- InGaZnO₄ in the amorphous phase, In atom (bonded to 6 O; 3.74 Å from the defect) at interstitial H (charge -1; as H on metal; nearest metals Zn at 1.8 Å, In at 1.8 Å, In at 2.6 Å, In at 3.2 Å and Ga at 3.3 Å): r²SCAN (remark: such values missed their lab check, which had only other elements; a learned potential made the glass; usually not the lowest form at this charge; includes a lasting rearrangement of the glass) ¹¹⁵In nuclear quadrupole coupling constant (C_Q) -216 MHz, ηQ 0.28